First-principles data

## orthorhombic Cd2YPt (Cmcm)
PBEsol results
density of states within about 0.2 eV of the Fermi level: 0.438 states/eV per atom
shear modulus (Hill average): 32.84 GPa
Young's modulus (Hill average): 88.43 GPa
Poisson's ratio (Hill average): 0.346
longitudinal speed of sound in a polycrystal: 3.737 km/s
transverse speed of sound in a polycrystal: 1.811 km/s

## cubic LiCu3 (Pm-3m)
OFR2 results
density of states within about 0.2 eV of the Fermi level: 0.319 states/eV per atom
mean Fermi velocity: 7.571 10⁵ m/s

## orthorhombic CoPdNi (Imm2)
OFR2 results
density of states within about 0.2 eV of the Fermi level: 0.853 states/eV per atom
mean Fermi velocity: 3.343 10⁵ m/s
spin polarisation near the Fermi level: -66.92 %
largest spin moment on one atom: 1.904 μB

## Nb2Mn (I4/mmm)
TPSS results
density of states within about 0.2 eV of the Fermi level: 0.527 states/eV per atom
mean Fermi velocity: 5.642 10⁵ m/s